Simulation summary

We ran DFT-r2SCAN on tetragonal CaYCu4Si4 in No. 123 and found that its ΔEf is -0.54 eV atom⁻¹.

When orthorhombic SrTm2O4 in No. 62 is calculated with r2SCAN+rVV10, the ΔEf is -3.81 eV atom⁻¹.

We ran r2SCAN+rVV10 on monoclinic LiSn2As3 in No. 9 and found that its ΔEf is -0.26 eV atom⁻¹.

We ran DFT-r2SCAN on orthorhombic BaCu2Se2 in No. 62 and found that its ΔEf is -1.05 eV atom⁻¹.

We ran DFT-r2SCAN on orthorhombic LaAg in No. 62 and found that its ΔEf is -0.27 eV atom⁻¹.

We ran DFT-r2SCAN on rhombohedral GdBiSe3 in No. 160 and found that its ΔEf is -1.25 eV atom⁻¹.

We ran DFT-r2SCAN on tetragonal Pd8Al21 in No. 88 and found that its ΔEf is -0.56 eV atom⁻¹.

Experiment gives MnS (Fm-3m) a formation enthalpy of -51.2 kcal/mol, or -1.11 eV/atom (α, 298 K). When alpha-manganese monosulfide in No. 225 is calculated with r2SCAN+rVV10, the ΔEf is -1.09 eV atom⁻¹.

We ran DFT-HSE06 on orthorhombic BaPbTi2O6 in No. 25 and found that its ΔEf is -2.79 eV atom⁻¹.

We ran r2SCAN+rVV10 on orthorhombic ReP3 in No. 62 and found that its ΔEf is -0.42 eV atom⁻¹.

When monoclinic TlIn7Sb24S48 in No. 8 is calculated with HSE06+D3, the ΔEf is -0.28 eV atom⁻¹.

We ran DFT-r2SCAN on PdCuH in P4/nmm and found that its ΔEf is -0.03 eV atom⁻¹.

When monoclinic ordered Hg0.0625Zn1.9375OSe in No. 5 is calculated with r2SCANh, the ΔEf is -1.15 eV atom⁻¹.

When monoclinic CaSb2F8 in No. 12 is calculated with r2SCAN+rVV10, the ΔEf is -2.97 eV atom⁻¹.

In the lab, TiO2 (Pbca) shows a formation enthalpy of -941.8 kJ/mol (brookite, 298 K). When brookite TiO2 in Pbca is calculated with DFT-r2SCAN, the ΔEf is -3.34 eV atom⁻¹.

When calcite-type scandium orthoborate (NM calculation) is calculated with DFT-r2SCAN, the ΔEf is -3.27 eV atom⁻¹.

We ran DFT-r2SCAN on orthorhombic Ti3AsNH in No. 63 and found that its ΔEf is -1.22 eV atom⁻¹.

We ran DFT-r2SCAN on Hf4CN4 in I4/m (no spin) and found that its ΔEf is -1.61 eV atom⁻¹.

When tetragonal Ag2CuSbS4 in No. 82 is calculated with DFT-HSE06, the ΔEf is -0.24 eV atom⁻¹.

When tetragonal Th2Ge in No. 140 is calculated with DFT-r2SCAN, the ΔEf is -0.64 eV atom⁻¹.

When trigonal GaGeO3 in No. 162 is calculated with DFT-r2SCAN, the ΔEf is -1.80 eV atom⁻¹.

When cubic LiPdSn2 in No. 225 is calculated with r2SCAN+rVV10, the ΔEf is -0.34 eV atom⁻¹.

We ran DFT-r2SCAN on Tm2Ni2In in Cmmm and found that its ΔEf is -0.59 eV atom⁻¹.

When hexagonal InGaS3 in No. 169 is calculated with r2SCAN+rVV10, the ΔEf is -0.80 eV atom⁻¹.

We ran DFT-r2SCAN on ZrAl3-type Pd3Tl and found that its ΔEf is -0.24 eV atom⁻¹.

We ran DFT-r2SCAN on MgMo2O4 in I-4m2 and found that its ΔEf is -2.10 eV atom⁻¹.

Experimentally, GeSb4Te7 (P-3m1) has a formation enthalpy of -135.32 kJ/mol, or -0.11687 eV/atom (layered tetradymite-like, 298 K, silver-saturated, extrapolated from 455-505 K, EMF of galvanic cells). When hexagonal GeSb4Te7 in P-3m1 is calculated with DFT-r2SCAN, the ΔEf is -0.11 eV atom⁻¹.

When orthorhombic Y3Au4Ga7 in No. 71 is calculated with DFT-r2SCAN, the ΔEf is -0.66 eV atom⁻¹.

We ran optB86b-vdW on LiH2SeI in Pmma and found that its ΔEf is -0.45 eV atom⁻¹.

We ran DFT-HSE06 on orthorhombic Ca23NiGe4O32 in No. 65 and found that its ΔEf is -2.71 eV atom⁻¹.

When orthorhombic Sr2AgGe3 in No. 69 is calculated with DFT-r2SCAN, the ΔEf is -0.60 eV atom⁻¹.

When hexagonal Ho2NiAs2 in No. 194 is calculated with DFT-r2SCAN, the ΔEf is -1.42 eV atom⁻¹.